Simulation summary

the aqueous oxidation of the Si-Si bond of SiH(OH)-SiH2 in the ring SiH(OH)(SiH2)5 (a cluster model of amorphous silicon) by peracetic acid, 3 further explicit waters, etchant at 1 mol/L, multistep oxidation by PBE0-D3(BJ)/SMD//B3LYP-D4 (remark: this method missed its lab check; the change with temperature is unreliable) => common logarithm of the transition-state theory (TST) rate per bond per second in 1 molar etchant at 80 °C 0.7
α-quartz SiO2 (space group P3221), S on O's site next to a vacancy of Si, in its lowest form at each charge by r²SCAN (remark: not checked against measurements) => trap level Et − Ev (−2/0) 4.48 eV
corundum (Al₂O₃), Ag atom occupying an Al lattice site (Ag_Al), charge +1, spin 1/2, about C1 symmetry, nucleus: Al with 6 O at 1.82 to 1.99 Å, 2.85 Å from the atom with the most spin by DD-PBE0 on HSE06 geometries (remark: the isotropic part lacks core polarization) => ²⁷Al isotropic hyperfine coupling constant -7.48 MHz, b(²⁷Al) = (A∥ − A_iso)/2 0.41 MHz
pristine Ir(111) slab, band of the symmetric Ir-N stretch of N bonded to two C and two Ir (mixed with the motion of the slab's own bonds; one mode per cell) at the reacting site before the step NMe2* + H* → HNMe2 (earlier: HNMe2 dissociates at a bond to H), in-plane cell area of 1.0 nm² by r2SCAN+rVV10 => d_avg of the bonds involved in the stretching mode 2.124 Å, Cartesian harmonic force constant k coupling the two atoms along their bond 5.4 eV/Å², fraction of the band's vibrational character from the assigned motion 55 %
reaction between H₂O₂ and Al(OH)₂(NHAlCl₂(H₂O))(H₂O) in water yielding AlCl₂(OOH)(H₂O) and Al(OH)₂(NH₂)(H₂O), pure water as a continuum only, non-dissociated solutes at 1 mol/L by ωB97M-V/SMD//B3LYP-D4 (remark: checked against only a few measurements) => ΔG at 25 °C -8.7 kJ mol⁻¹, electronic reaction energy ΔE 3.6 kJ mol⁻¹
Ru substituted for one Ta atom 3.3 Å beneath the N-terminated (10-11) surface of ε-TaN by BEEF-vdW on rescaled rev-vdW-DF2 geometries (remark: the same calculation in rev-vdW-DF2 missed its lab check on pure metals) => substitution energy of Ru for Ta relative to bulk Ru and bulk Ta 2.88 eV
Cl occupying the oxygen site in a-InGaZnO₄ cooled from the melt at 270 K/ps, on a fourfold O site with Zn (1.87, 1.98 Å) and In (2.08, 2.22 Å) neighbors in the pristine host, Fermi energy at the conduction band edge, with respect to ½Cl₂ and ½O₂ by HSE06 (relaxed in HSE06) (remark: a learned potential made the glass; not checked against measurements; one site in one model; includes a lasting rearrangement of the glass) => ΔEf (charge +1) 0.90 eV
pristine Ru(0001) slab, band of the antisymmetric Ru-O stretch of O bonded to three Ru (3 modes per cell) at the reacting site after the step RuO4 → RuO3* + O*, in-plane cell area of 1.0 nm² by rev-vdW-DF2 (remark: not checked against measurements; the product may have lower forms) => IR intensity per cell with the field normal to the surface 0.4 km/mol
wurtzite AlN (space group P63mc), Be on Al's site next to Si on Al's site, charge +1, spin 1/2, about Cs symmetry, nucleus: N with 4 Al at 1.89 Å, 2.89 Å from the atom with the most spin by HSE => ¹⁴N A-tensor eigenvalue of smallest magnitude 1.02 MHz, ¹⁴N principal hyperfine coupling constant (middle by magnitude) 1.06 MHz, largest-magnitude principal value of the ¹⁴N hyperfine tensor 8.73 MHz, core-polarization correction to the ¹⁴N Fermi-contact hyperfine coupling -2.39 MHz
(110) surface of silicon with every outermost atom terminated by a single hydrogen atom, etch step (*Si)(*SiH)2Si• + F2(g) → (*Si)(*SiH)2SiF + F(g) (the dangling bond taking F from F2), simulation cell of 1.25 nm² by RPBE//r2SCAN+rVV10 (remark: r2SCAN+rVV10 missed its lab check on barriers; no saddle was found; other bonds change too; semilocal DFT tends to lower or remove radicals' barriers) => ΔE_overall (maximum of later-state minus earlier-state energy, incl. desorption) 3.44 eV
the product complex of the gas-phase protolysis AlF3 + HBr → AlBrF2 + HF, singlet by r2SCAN-D4//ωB97X-D3(BJ) (remark: not checked against measurements) => enthalpy relative to the separated reactants at 298 K -39.6 kJ mol⁻¹
gaseous SiHF2, name: difluorosilyl radical by binary-encounter-Bethe (BEB) theory on G0W0 levels//ωB97X-D3(BJ) (remark: not checked against measurements) => electron-impact TICS at 10 eV 0.00971 Å², electron-impact TICS at 12 eV 0.162 Å², electron-impact TICS at 15 eV 0.390 Å², electron-impact TICS at 20 eV 1.23 Å², electron-impact TICS at 30 eV 2.95 Å², electron-impact TICS at 50 eV 4.59 Å²